Simulation summary

## Th$_2$Tc$_3$CoSi$_4$ (Ibam)
DFT-r2SCAN results
net moment: 0.00 μB/atom

## LaCoSn$_2$ (Cmcm), (110)-oriented surface
DFT-r2SCAN results
surface energy: 0.92 J/m2

## Li$_3$SF (Pm-3m)
DFT-r2SCAN results
shear modulus: 47 GPa
Young's modulus: 110 GPa

## HgCd$_7$Te$_8$ (F-43m), (100)-oriented surface
r2SCAN+rVV10 results
surface energy: 0.44 J/m2